Computed values

At the rVV10 level, neutral oxygen at an interstitial site (O(i)) in trigonal VW2TaS8 [P3m1, No. 156] (pure-element reservoirs, 36-atom supercell) shows a defect formation energy of 0.33 eV.
According to HSE06, orthorhombic LaSeCl [Pnma, No. 62] has a ΔH_f of -2.44 eV per atom.
At the PBEsol level, a slab model of the (11-20) surface of BaPdAgZn (~9 Å thick, outermost Ag replaced by Au) shows an electron work function of 3.31 eV.
According to r²SCAN, the orthorhombic Mg2Cd3Te5 (100) surface [Imm2, No. 44] (slab thickness = 6.9 Å) has a VBM depth below vacuum of 5.71 eV.
According to r²SCAN, a selenium-for-carbon substitution (SeC) (site 1 of 2) in trigonal TaNb2CN2 [P3m1, No. 156] (1/8 substitution) has a substitution energy E_sub of 4.47 eV.
At the PBEsol level, hexagonal MgV6P4 [P-6m2, No. 187] shows a mean density of states in a window of roughly ±0.4 eV centred on E_F of 0.813 states/eV per atom.
According to r²SCAN, the (001) surface of RuAl12 [Im-3] (3.7 Å film) has a surface formation energy of 1.21 J m⁻².
At the r²SCAN level, the cubic AuSb (110) surface [Fm-3m, No. 225] (slab thickness = 6.0 Å) shows a surface formation energy of 0.58 J m⁻².
According to PET-MAD-S 1.6 (machine-learned potential), monoclinic Zr3Pd3PtAs4 [Cm, No. 8] has an average volume per atom of 20.0 Å³ per atom.
At the mTASK level, monoclinic Zr2SeS [Pc, No. 7] (remark: doubtful: the gap is so narrow that the bands may be inverted) shows an orientationally averaged effective hole mass (harmonic average) of 0.123 m₀.
At the r2SCAN+SOC level, a sodium-for-niobium substitution (NaNb) in CuAu-type NbIr (1/16 substitution) shows a mean density of states in a window of roughly ±0.4 eV centred on E_F of 0.845 states/eV per atom.
At the PBEsol level, neutral copper at an interstitial site (Cu(i)) in orthorhombic ScIn2S4 [Imma, No. 74] (pure-element reservoirs, 28-atom supercell) shows a defect formation energy of 0.12 eV.
At the HSE12s level, a (11-20) film of RbNaTlBi (about 11 Å thick (on the ordered crystal's own axes), with In for the outermost Na) shows an electron affinity of 3.03 eV.
According to PBEsol, the orthorhombic YbPtGe (001) surface [Pnma, No. 62] (slab thickness = 7.4 Å) has an electron work function of 3.16 eV.
At the CHGNet 0.3.0 (machine-learned potential) level, the tetragonal UAsS (100) surface [I4/mmm, No. 139] (slab thickness = 7.6 Å) shows a surface formation energy of 0.49 J m⁻².
At the HSE06 level, the (110) surface of Fr2KYBr6 [Fm-3m] (16.5 Å film) shows a surface formation energy of 0.12 J m⁻².
At the r²SCAN level, Ti5O [C2/c] shows a ΔH_f of -1.03 eV per atom.
According to r²SCAN, neutral tin on the selenium site (SnSe) (3-fold site) in cubic Cr4SnSe8 [F-43m, No. 216] (26-atom supercell) has a mean density of states in a window of roughly ±0.4 eV centred on E_F of 0.192 states/eV per atom, a spin polarization around the Fermi energy of -13.34 %, a net spin magnetization integrated over the cell of 26.08 Bohr magnetons and a maximum atom-resolved spin moment of 3.323 Bohr magnetons.
According to r²SCAN, monoclinic BaSrGeAs2 [P2_1, No. 4] has a conduction-band effective mass of 0.52 m₀.
At the vdW-DF3-opt2 level, a platinum-for-copper substitution (PtCu) in orthorhombic Nb4Cu3 [Cmmm, No. 65] (1/12 substitution) shows a mean density of states in a window of roughly ±0.4 eV centred on E_F of 0.909 states/eV per atom.
At the PET-OMat-S (machine-learned potential) level, the (010) surface of Ag2SiTe3 [Cmc21] (7.6 Å film) shows a surface formation energy of 0.13 J m⁻².
At the LDA level, In8AlGaP4Sb6 [C2] (remark: doubtful: it includes the strain energy of another functional's geometry) shows a ΔH_f of -0.11 eV per atom.
According to AM05, ScAuSn [P-62m] (remark: doubtful: it includes the strain energy of another functional's geometry) has a ΔH_f of -0.66 eV per atom.
According to r2SCAN+D3(BJ), a neutral Nb vacancy (site 2 of 6) in Nb14WPt [Cmmm] (32-atom cell, from the pure elements) has a defect formation energy of 3.19 eV.
At the PBEsol level, HfTiNbSi6 [Imm2] shows a ΔH_f of -0.49 eV per atom.
At the LDA level, monoclinic NbMoSe4 [C2/m, No. 12] shows a theoretical E_gap of 0.00 eV.
According to r2SCAN+rVV10, a cobalt-for-platinum substitution (CoPt) in orthorhombic Ir2Pt [Cmcm, No. 63] (1/12 substitution) has a mean density of states in a window of roughly ±0.4 eV centred on E_F of 1.077 states/eV per atom, a spin polarization around the Fermi energy of 2.02 % and a maximum atom-resolved spin moment of 2.143 Bohr magnetons.
At the HSE06+D3(BJ) level, Cd substituting for Ge in GeS2 [P42/nmc] (1 in 8) (remark: doubtful: it includes the strain energy of another functional's geometry) shows a substitution energy E_sub of 2.86 eV.
At the PBEsol level, the (100) surface of Np2Pd2In [P4/mbm] (7.5 Å film) (remark: not the ground state; doubtful) shows a mean density of states in a window of roughly ±0.2 eV centred on E_F of 3.140 states/eV per atom.
According to r2SCAN+D3(BJ), a sheet of Ag2BrCl3 [Pm] (3 layers) has an average distance from each atom to its closest neighbor of 2.486 Å, a thickness excluding van der Waals radii of 14.45 Å and an average spacing between adjacent layers of 5.666 Å.
At the PBEsol level, the monoclinic Sn2GeSi (001) surface [P2_1/m, No. 11] (hydrogen-terminated film, 7.0 Å thick) shows a VBM depth below vacuum of 4.65 eV.
According to PBEsol, the (11-20) surface of InAl4N2P3 [R3m] (7.3 Å film) has a VBM depth below vacuum of 5.37 eV.